Crystal, Space group, Case, Functional, Remark, Result, experimental value
AuCuBi2O2Se2, P-4m2, -, HSE06 hybrid DFT, -, ΔEf -0.6 eV/atom, -
CoNiCu, P3m1, at 8 GPa, optB88-vdW, -, magnetic moment 0.7 μB/atom, -
Ti5Co6Ni, Immm, at 4.5 GPa, EAM (force field), -, mean atomic volume 13 A^3/atom, -
Cr2NiCu, P4/mmm, -, DFT (PBEsol), -, ΔEf 0.2 eV/atom, -
InAl3SbAs3, P3m1, -, r2SCAN meta-GGA, -, "second-order elastic constant C13 31.14 GPa; second-order elastic constant C33 140.4 GPa; second-order elastic constant C44 28.45 GPa; Voigt-Reuss-Hill Poisson ratio ν_VRH 0.268; hardness (Vickers, empirical estimate) 5.363 GPa; polycrystalline longitudinal sound velocity 5.069 km/s", -
NbFe2B4, Immm, -, DFT (PBEsol), -, ΔEf -0.6 eV/atom, -
La2Au6Al, P-3m1, "+1.6% uniaxial strain along [0001], other dimensions held", r2SCAN+rVV10+SOC, -, density of states N(E) averaged over approximately EF ± 0.2 eV 0.428 states/eV per atom, -
RbCrS2O8, P-3, -, CHGNet 0.3.0 (machine-learned potential), -, K0 23 GPa, -
AlB2-type BaGa2, -, -, r2SCAN+SOC, doubtful, mean magnitude of the group velocity on the Fermi surface 3.472 10⁵ m/s, -
Cu2ScAlSe4, I-42m, -, SevenNet-0 (machine-learned potential), -, K0 58 GPa, -
InGaSSe, R3m, -1.6% biaxial strain in the (0001) plane, r2SCAN+D3(BJ), -, total energy per atom referenced to zero strain 4.643 meV atom⁻¹; mean in-plane stress (negative in compression) -1.880 GPa, -
Na2InGaTe4, Fmm2, -, SG4, -, mean atomic volume 36 A^3/atom, -
TaSi2, Pnma, -, r2SCAN meta-GGA, -, reflectivity at 589 nm 38.11 %; RI at 589 nm 3.553; k at 589 nm 1.494; RI at 193 nm 2.206; k at 193 nm 3.489, TaSi2 (P6222): refractive index = 3.607
NiCu6Al, P4/mmm, -, DFT (PBEsol), -, second-order elastic constant C33 210.4 GPa; second-order elastic constant C44 99.19 GPa; Voigt-Reuss-Hill Poisson ratio ν_VRH 0.333; polycrystalline longitudinal sound velocity 5.458 km/s; transverse sound velocity vt of the polycrystalline aggregate 2.734 km/s; Debye temperature (elastic) 404.9 K, -
V2Cr3Ru, R-3m, on the lattice of Ta2Cr3Ru, DFT (PBEsol), -, magnetic moment 0.2 μB/atom, -
C8H2I4O4, C2/m, at 4.5 GPa, optB86b-vdW, -, computed lowest direct bandgap 1.663 eV, -
Cd2NF, I41/amd, -, r2SCAN meta-GGA, -, mean atomic volume 15 A^3/atom, -
MoPt7, P-6m2, -, r2SCAN meta-GGA, -, ΔEf -0.1 eV/atom, -
Zr2V2C3, C2/m, -, PET-OMAD-S (machine-learned potential), -, lowest optical phonon frequency at Γ (imaginary shown as negative) 187.1 cm⁻¹, -
LaOs2Cd2C, P4/mmm, -, PET-OMAD-S (machine-learned potential), -, second-order elastic constant C44 75.06 GPa; Voigt-Reuss-Hill Poisson ratio ν_VRH 0.283; polycrystalline longitudinal sound velocity 4.724 km/s; transverse sound velocity vt of the polycrystalline aggregate 2.600 km/s; Debye temperature (elastic) 331.7 K, -
PbHfSe3, Amm2, -, DFT-LDA, -, reflectivity at 589 nm 48.03 %; RI at 589 nm 4.140; k at 589 nm 2.333; RI at 193 nm 1.458; k at 193 nm 1.697, -
FeCo4Ga3, R-3m, -2% biaxial strain in the (0001) plane, PBEsol+DMFT, -, maximum dynamically screened moment of a d shell in the paramagnetic state 2.516 μ_B; maximum equal-time d-shell moment 2.733 μ_B, -
HfTi2Zn2Al2, C2/m, -, SevenNet-0 (machine-learned potential), -, ΔEf -0.3 eV/atom, -
HgCdSTe, R3m, +2% biaxial strain in the (0001) plane, DFT (PBEsol), -, total energy per atom referenced to zero strain 5.224 meV atom⁻¹; mean in-plane stress (negative in compression) 1.448 GPa, -
BaYLiTe3, Cmcm, -, AM05, doubtful: it includes the strain energy of another functional's geometry, ΔEf -1.5 eV/atom, -
BaSnScNbO6, R3m, -, r2SCAN meta-GGA, -, mean atomic volume 14 A^3/atom, -
Cd4Sn4PNAs6, P1, -, DFT (PBEsol), doubtful: the result may have an error that comes from the set-up or the analysis, average distance from the Cd site to its first coordination shell 2.529 Å, -
BaSrRh2O6, P3m1, +2.4% biaxial strain in the (0001) plane, DFT (PBEsol), -, mean atomic volume 14 A^3/atom, -
SrCuTeF, P4/nmm, -, r2SCAN+D3(BJ), -, ΔEf -2.1 eV/atom, -
CrS, P63/mmc, -, vdW-DF2, not the ground state, magnetic moment 1.7 μB/atom, -
Ba2LaNbO6, C2/m, +3% uniaxial strain along [010], DFT-LDA, -, computed lowest direct bandgap 3.185 eV, -
Sc3Ti5N8, R-3m, -, MACE-MPA-0 (machine-learned potential), -, K0 240 GPa, -